barium orthovanadate (R-3m, #166), Ti incorporated on the vanadium sublattice (Ti_V), 1 in 4 by r2SCAN → lattice parameter a 5.820 angstrom, lattice parameter c 21.42 angstrom, average of the 4 shortest interatomic distances from the doping site 1.805 angstrom, ΔV_atom/V_atom 1.404 %